## tantalum disulfide in Fmm2
DFT-LDA results
N(E) within ~0.2 eV of EF: 0.783 states/eV per atom
mean magnitude of the group velocity on the Fermi surface: 2.615 10⁵ m/s

## GaCoF6 in R-3
DFT-LDA results
remark: doubtful: the average over energy may be far from the value at the Fermi level itself, and can even change the other way
N(E) within ~0.2 eV of EF: 0.905 states/eV per atom

## Ir4NiCu5 in P3m1
vdW-DF-C09 results
N(E) within ~0.2 eV of EF: 0.956 states/eV per atom
spin polarisation near the Fermi level: -4.13 %
largest local spin magnetic moment μ_spin: 0.448 μ_B

## ordered W0.25Mo0.75N in C2/m, [001] axis strained uniaxially by -2%
DFT (PBEsol) results
N(E) within ~0.2 eV of EF: 0.446 states/eV per atom
E_strained − E_unstrained: 6.803 meV/atom
uniaxial stress (+ tensile, − compressive): -10.79 GPa

## Sc5In3 in Cmmm
TM results
N(E) within ~0.2 eV of EF: 1.254 states/eV per atom

## Hf4Ru3Zn in P4/mmm, at 8 GPa
r2SCAN meta-GGA results
N(E) within ~0.2 eV of EF: 0.214 states/eV per atom

## NbMo2S3Se3 in P3m1, +1% uniaxial strain along [1-100], other dimensions held
GFN1-xTB (tight binding) results
remark: doubtful: it relaxed to a cell whose proportions differ from the given one's by over 8%
N(E) within ~0.2 eV of EF: 0.515 states/eV per atom
E_strained − E_unstrained: 0.760 meV/atom
uniaxial stress (+ tensile, − compressive): 1.250 GPa

## tin telluride in P63/mmc, initialized in the NiAs-type phase
WC results
N(E) within ~0.2 eV of EF: 0.180 states/eV per atom
mean magnitude of the group velocity on the Fermi surface: 6.016 10⁵ m/s

## WPBi in I4/mmm
r2SCAN meta-GGA results
N(E) within ~0.2 eV of EF: 0.481 states/eV per atom

## Ni7Zn3 in C2/m
DFT (PBEsol) results
N(E) within ~0.2 eV of EF: 0.968 states/eV per atom
spin polarisation near the Fermi level: -33.22 %
largest local spin magnetic moment μ_spin: 0.296 μ_B

## Pd5Ag2Te in I4mm, [001] axis strained uniaxially by -1.2%
DFT-LDA results
N(E) within ~0.2 eV of EF: 0.475 states/eV per atom

## Sc2BC2 in I4/mmm, -0.75% (001) biaxial strain
DFT (PBEsol) results
N(E) within ~0.2 eV of EF: 0.359 states/eV per atom
E_strained − E_unstrained: 1.637 meV/atom
average of the two in-plane principal stresses (tension taken as positive): -2.938 GPa

## Hf2Nb3Te4 in Cm
HSE06 hybrid DFT results
N(E) within ~0.2 eV of EF: 0.344 states/eV per atom

## WTi2S4Se2 in P-6m2
rev-vdW-DF2 results
N(E) within ~0.2 eV of EF: 0.412 states/eV per atom

## La4Pt3Au in Pmm2
DFT (PBEsol) results
N(E) within ~0.2 eV of EF: 0.769 states/eV per atom

## Ru2CuAl4 in R-3m
GAM results
N(E) within ~0.2 eV of EF: 0.554 states/eV per atom

## MnFeGe2 in P4/mmm
PBEsol+SOC results
N(E) within ~0.2 eV of EF: 0.717 states/eV per atom
largest local spin magnetic moment μ_spin: 0.801 μ_B
largest absolute orbital contribution to an atom's magnetic moment: 0.015 μ_B

## CoPt3Ni2Si3 in Imm2, [001] axis strained uniaxially by +1%
DFT (PBEsol) results
N(E) within ~0.2 eV of EF: 0.703 states/eV per atom
E_strained − E_unstrained: 0.862 meV/atom
uniaxial stress (+ tensile, − compressive): 1.920 GPa

## Pt5Pd2Zn in I4/mmm
DFT-LDA results
N(E) within ~0.2 eV of EF: 1.008 states/eV per atom

## PtLi8 in I4/mmm, (001) plane strained biaxially by -3.6%, remaining dimensions unchanged
DFT (PBEsol) results
N(E) within ~0.2 eV of EF: 0.389 states/eV per atom
E_strained − E_unstrained: 8.212 meV/atom
average of the two in-plane principal stresses (tension taken as positive): -1.889 GPa

## SrVSb2 in R-3m
revTPSS results
N(E) within ~0.2 eV of EF: 0.944 states/eV per atom
mean magnitude of the group velocity on the Fermi surface: 2.295 10⁵ m/s
spin polarisation near the Fermi level: 69.00 %
largest local spin magnetic moment μ_spin: 1.717 μ_B

## Pd3Cu7 in C2/m, [001] axis strained uniaxially by +2.4%
HISS results
N(E) within ~0.2 eV of EF: 0.193 states/eV per atom
E_strained − E_unstrained: 3.665 meV/atom
uniaxial stress (+ tensile, − compressive): 3.469 GPa

## ScPdGa in P63/mmc
LDA (VWN) results
N(E) within ~0.2 eV of EF: 0.463 states/eV per atom

## V2WNb2 in R-3m, on the lattice of V2WMn2
r2SCAN+SOC results
N(E) within ~0.2 eV of EF: 0.910 states/eV per atom

## Ti2CuAl2 in I4mm, +2% (001) biaxial strain
HSE06 hybrid DFT results
N(E) within ~0.2 eV of EF: 0.389 states/eV per atom

## CoSiPt4 in Cmmm
TM results
N(E) within ~0.2 eV of EF: 0.431 states/eV per atom
spin polarisation near the Fermi level: -5.82 %
largest local spin magnetic moment μ_spin: 1.755 μ_B

## Y2Pt4PbGa in P-3m1
SCAN results
N(E) within ~0.2 eV of EF: 0.536 states/eV per atom

## CrVZrN3 in P3m1, (0001) plane strained biaxially by +1.5%, remaining dimensions unchanged
r2SCAN meta-GGA results
N(E) within ~0.2 eV of EF: 0.451 states/eV per atom
spin polarisation near the Fermi level: 54.13 %
largest local spin magnetic moment μ_spin: 2.598 μ_B

## Nb2Ni in I4/mcm
r2SCAN meta-GGA results
N(E) within ~0.2 eV of EF: 1.112 states/eV per atom

## orthorhombic tungsten phosphide, under +3.6% shear between [001] and [100]
DFT (PBEsol) results
N(E) within ~0.2 eV of EF: 0.408 states/eV per atom
E_strained − E_unstrained: 11.00 meV/atom
τ: 6.714 GPa

## L12 PtNi3, -1% (111) biaxial strain
DFT (PBEsol) results
N(E) within ~0.2 eV of EF: 1.621 states/eV per atom
mean magnitude of the group velocity on the Fermi surface: 2.535 10⁵ m/s
spin polarisation near the Fermi level: -59.49 %
largest local spin magnetic moment μ_spin: 0.667 μ_B
spin-orbit-induced magnetic anisotropy energy (positive for an easy axis): -0.040 meV/atom
magneto-crystalline anisotropy energy (MAE) per volume (positive values favour an easy axis): -0.550 MJ/m³

## SrRuO3 in I4/mcm, at 3 GPa
BEEF-vdW results
N(E) within ~0.2 eV of EF: 0.371 states/eV per atom
spin polarisation near the Fermi level: -55.41 %
largest local spin magnetic moment μ_spin: 1.393 μ_B
observed: SrRuO3 (perovskite, Pnma) at ambient pressure: ordered moment = 1.4 μB (for Ru, neutron diffraction)